Calculated properties

| crystal | case | theory | remark | C_Q(⁷¹Ga) [MHz] | asymmetry parameter of the nuclear quadrupole interaction |
|---|---|---|---|---|---|
| amorphous InGaZnO4 of low density (5.53 g/cm³) | Ga atom (bonded to 4 O; 3.36 Å from the defect) at an O vacancy (charge +2; the missing O was bonded to 1 In and 3 Zn; nearest metals Zn at 2.1 Å, In at 2.2 Å, Zn at 2.7 Å, Zn at 2.8 Å and Ga at 3.3 Å) | r²SCAN | such values missed their lab check; a learned potential made the glass; the sign means little, as η is near 1 | -19.0 | 0.98 |